Simulation summary

## monoclinic CaYSc2Se4 [P2/m]
r²SCAN results
elastic constant (C46): 24.0 GPa

## monoclinic K2LaInBr6 [P2_1/c]
r²SCAN+rVV10 results
energy above hull: 67 meV/atom
cohesive energy: 3.58 eV/atom
density: 3.73 g/cm³

## NbPt5Al [P4/mmm]
r²SCAN results
mean Bader basin volume (Nb): 11.6 Å³
mean Bader basin volume (Pt): 19.0 Å³
mean Bader basin volume (Al): 4.4 Å³

## ZrTa3 [Cmmm]
r²SCAN results
states at the Fermi level: 1.39 per eV per atom